PBEsol run on Ba2N in R-3m, (10-11) surface, 16.8 Å film finished: E_vac − EF = 2.09 eV
PET-OMat-S (machine-learned potential) run on LaScMn6Rh6P8 in P-6m2 finished: volume per atom = 13.7 Å³/atom
r2SCAN run on La3NiCu3 (001) surface in C2/m, #12, 14.5 Å film finished: D(E) averaged from about 0.2 eV below to about 0.2 eV above EF = 0.760 states/eV per atom
r2SCAN run on Mg2Cd5STe6 in Cm, #8 finished: a-axis lattice constant = 32.53 Å, unit cell dimension b = 4.551 Å, cell parameter along the c axis = 6.393 Å
MACE-MPA-0 (machine-learned potential) run on V4InAlC2 in P-6m2, #187, neutral Al on the vanadium site (site 2 of 2), 32-atom cell, from the pure elements finished: energy of formation = 1.62 eV
PBEsol run on Ti5Al2C2N in R-3m, #166, neutral vacancy on the Al sublattice, 40-atom cell, from the pure elements finished: energy of formation = 3.14 eV
rMS-RPBEl run on Hf2PdH2 in I4/mmm, (101) surface, 9.2 Å film (remark: doubtful: it includes the strain energy of another functional's geometry) finished: surface energy σ = 1.90 J m-2
rev-vdW-DF2 run on YRh2Zn2 in P4/mbm, #127 (remark: doubtful: it includes the strain energy of another functional's geometry) finished: formation energy from the elements = -0.55 eV per atom
PBEsol run on SrSnS2 in Cm, #8 finished: volume per atom = 25.6 Å³/atom
PBEsol run on MgFePd6 in P4/mmm, Ag substituting for Mg, 1 in 4 (remark: doubtful) finished: total magnetic moment per cell = 16.43 Bohr magnetons
r2SCAN+D3(BJ)-ATM run on Pd7Cu2 in P-31m, #162, Cu-site Zn, 16.7% Zn finished: D(E) averaged from about 0.4 eV below to about 0.4 eV above EF = 1.085 states/eV per atom
MS0 run on Sr2AgGa in Amm2, (010) surface, 9.1 Å film (remark: doubtful) finished: D(E) averaged from about 0.2 eV below to about 0.2 eV above EF = 0.772 states/eV per atom